Computed values

[PBEsol ΔSCF on r2SCAN+rVV10 geometries] Pd(111) (clean surface), C atom (bonded to O and 2 C, and to Pd of the surface; C-O 1.35 Å, C-C 1.43 to 1.52 Å, C-surface Pd 2.16 Å) of intact adsorbed hexafluoroacetylacetone (enol), adsorbate coverage of 0.95 per nm² (remark: its lab check passed, but had no case like this): binding energy of the C 1s photoemission line (zero at the Fermi level, calibrated using one measured line) = 286.00 eV